Simulation summary

Within r²SCAN, SiO2 (space group C222_1) (+1.5% uniaxial strain along [001]) is found to have a first-shell O bond distance (max.) of 1.613 Å and a mean transverse strain ε_trans of 0.021 %.